First-principles data

- m-zirconium dioxide, Sc atom occupying a Zr lattice site paired with a N atom occupying an O lattice site (Sc_Zr–N_O), charge +4, at a 3-fold site of O, C1 symmetry, local vibrational mode: the 2nd highest of 2: PBEsol at r2SCAN's lattice (remark: its lab check passed, but had no case like this; the structure may be metastable in r2SCAN) harmonic vibrational frequency (72-site supercell, single k-point) 876 cm-1